compound; symmetry; system; functional; remark; ⁴⁷Ti quadrupolar coupling constant [MHz]
anatase titanium(IV) oxide; I41/amd; substitutional iron on the titanium site, charge 0, spin 2, about D2d symmetry, nucleus: Ti with 6 O at 1.88 to 2.01 Å, 3.04 Å from the atom with the most spin, mean of 4 alike; DD-PBE0 on HSE06 geometries; not checked against measurements; 4.35